r2SCAN+rVV10 gives tricarbonyl(trimethylenemethane)ruthenium adsorbed on a full inhibitor layer of bis(dimethylamino)dimethylsilane (bound by SiMe2(NMe2)2 → SiC6H17N2* + ½ H2; 2.0 per nm²), less one molecule per cell, on bare Mo(110) (1.54 nm² cell) (remark: the adsorbed molecule has taken so much charge that it has all but reacted; the inhibitors move aside, over an unknown barrier) a shortest Ru–Mo distance between the molecule and the surface (Ru in the molecule, Mo in the surface) of 2.61 Å.